compound & symmetry & method & B0 [GPa] \\
\hline
TmRhO3 & #62 & r2SCAN+rVV10 & 219 \\
Li3MgGa2 & P63/mmc & DFT (r2SCAN) & 34 \\
Hg2InBi5 & #8 & r2SCAN+rVV10 & 38 \\
Hf6C5O & #12 & DFT (r2SCAN) & 242 \\
Hf4BN3 & C2/m & DFT (r2SCAN) & 249 \\
Ag2SiSe3 & #14 & DFT (r2SCAN) & 36 \\
Pb2MgO5 & #63 & DFT (r2SCAN) & 117 \\
bismuth magnesium titanate & #146 & DFT (r2SCAN) & 99 \\
BiHg2I2 & #14 & r2SCAN+rVV10 & 17 \\
BaGaBi2 & #139 & r2SCAN+rVV10 & 32 \\
Ba2AgInO4 & #127 & DFT (r2SCAN) & 81 \\
Sc4Zn3In & #166 & DFT (r2SCAN) & 80 \\
Ca3NiSn3 & C2/m & DFT (LDA) & 57 \\
LiTiO2 & #141 & DFT (r2SCAN) & 174 \\
YRh3Si2 & Imma & DFT (r2SCAN) & 188 \\
Tl2Ru2O7 pyrochlore & - & DFT (r2SCAN) & 174 \\